Co2TiSi2 (I4/mmm), at the lattice parameters of Co2HfSi2
functional: PBEsol
c-axis resistivity scaling figure of merit (ρ0λ): 7.927 10⁻¹⁶ Ω m²